Q: What does r2SCAN meta-GGA give for BaLaAgSi₃ in Fmmm?
A: The product of resistivity and electron mean free path along the least favourable axis is 44.3 ×10⁻¹⁶ Ω m².

Q: What does r2SCAN meta-GGA give for TlCoMnS₃ in P2₁/m?
A: The energy above hull (E_hull) is 56 meV/atom, the atomization energy per atom is 3.79 eV/atom, the density is 5.14 g/cc and the formation energy E_f calculated with spin–orbit coupling (SOC) is -0.616 eV/atom.

Q: What does r2SCAN meta-GGA give for La3ScNi8 in R3m?
A: The formation enthalpy is -0.29 eV/atom.

Q: What does r2SCAN meta-GGA give for Pt₅SnSb in P4/mmm?
A: The average volume per atom is 17.6 A^3/atom.

Q: What does r2SCAN meta-GGA give for Pd₆AlBi in P4/mmm?
A: The formation enthalpy is -0.44 eV/atom.

Task: estimate the r2SCAN meta-GGA result for Nb2Pt9Cu in P4/mmm.
Answer: density of states at the Fermi level with spin-orbit coupling 0.44 per eV per atom and binding energy per atom relative to free atoms (SOC included) 5.77 eV/atom

Task: estimate the r2SCAN meta-GGA result for CrNpOSe₂ in C2/m.
Answer: DOS(E_F) 0.24 per eV per atom

Task: estimate the r2SCAN meta-GGA result for Co₅Rh₂ in C2/c.
Answer: magnetization 1.58 T and degree of spin polarisation at the Fermi energy -69 %

Task: estimate the r2SCAN meta-GGA result for TaO(PO4) in P4/n.
Answer: electron density-of-states effective mass 3.7 m_0, effective density of states at the conduction band edge at 300 K 1.8e+20 cm⁻³, energy difference between the first and second conduction bands 0.00 eV, m_h* 2.3 m_0, m_dh* 7.1 m_0 and N_V (300 K) 4.8e+20 cm⁻³

Task: estimate the r2SCAN meta-GGA result for Na2AcPuO6 in P21/c.
Answer: net magnetization 0.00 μB/atom

Q: What does r2SCAN meta-GGA give for LaCu₂PuO₂Te₂ in P4mm?
A: The splitting between the top valence band and the next same-spin band is 0.00 eV.

Task: estimate the r2SCAN meta-GGA result for W₃Ni₂Ir₂ in Cmmm.
Answer: small-sphere absorption in water over the 400–700 nm range 8.9 μm²/μm³ and small-sphere absorption in water over the 700–1350 nm range 3.4 μm²/μm³